At the rev-vdW-DF2 level, PCH3(ads) → CH3(ads) + P(ads) on Al-terminated θ-phase CuAl2(001) shows a C-P distance in the transition state (breaking bond) of 2.39 Å, a magnitude of the transition state's imaginary frequency (rigid slab) of 382 cm-1, a net Bader charge on the adsorbate in the transition state of -1.85 e and a zero-point correction to the forward barrier of -0.08 eV.